Calculated properties

Calculations on the (110) surface of MgNiPdIn [F-43m] with r2SCAN (remark: on (110), next to Ni) yield a r2SCAN dissociative adsorption energy of H₂ (adjacent fragments) of -0.54 eV. With r2SCAN, we obtain for a Ca₇Nb₂O₁₂(011̄2) slab [#155] (remark: on (01−12), next to Ca and O) a r2SCAN dissociative adsorption energy of H₂ (adjacent fragments) of -0.45 eV. With r2SCAN, we obtain for the (110) surface of YRhTe [F-43m] (remark: on (110), next to Rh and Y) a r2SCAN dissociative adsorption energy of H₂ (adjacent fragments) of -1.11 eV. With r2SCAN, we obtain for a CaF2-type CoSi₂(111) slab (remark: on (111), next to Co and Si) a r2SCAN dissociative adsorption energy of H₂ (adjacent fragments) of -0.77 eV. With r2SCAN, we obtain for a Ba₃O₂Te(010) slab [#63] (remark: on (010), nearest to O) a r2SCAN dissociative adsorption energy of H₂ (adjacent fragments) of -0.01 eV. With r2SCAN, we obtain for a RbWO₃(111) slab [#227] (remark: on the first side of (111), next to W) a r2SCAN dissociative adsorption energy of H₂ (adjacent fragments) of -1.11 eV. With r2SCAN, we obtain for a LuBiO₂(011̄2) slab [#166] (remark: on (01−12), next to Bi, Lu and O) a r2SCAN dissociative adsorption energy of H₂ (adjacent fragments) of 0.18 eV. Calculations on a Bi₂CoIrSe₂(001) slab [#4] with r2SCAN (remark: on (001), next to Ir) yield a r2SCAN dissociative adsorption energy of H₂ (adjacent fragments) of -0.57 eV. Calculations on a Ba₂Ca₂Cu₃O₈(001) slab [#139] with r2SCAN (remark: on (001), next to O) yield a r2SCAN dissociative adsorption energy of H₂ (adjacent fragments) of -4.06 eV. With r2SCAN, we obtain for a MoRe₂As₇(113) slab [#64] (remark: on (113), next to Mo) a r2SCAN dissociative adsorption energy of H₂ (adjacent fragments) of -0.38 eV. With r2SCAN, we obtain for a NaNb₂O₅(100) slab [#12] (remark: on (100), next to Na, Nb and O) a r2SCAN dissociative adsorption energy of H₂ (adjacent fragments) of 0.55 eV. With r2SCAN, we obtain for an Y₂BiO₂(103) slab [#139] (remark: on (103), next to O and Y) a r2SCAN dissociative adsorption energy of H₂ (adjacent fragments) of 0.37 eV. With r2SCAN, we obtain for a Na₅InO₄(101) slab [#59] (remark: on (101), next to Na and O) a r2SCAN dissociative adsorption energy of H₂ (adjacent fragments) of -1.18 eV.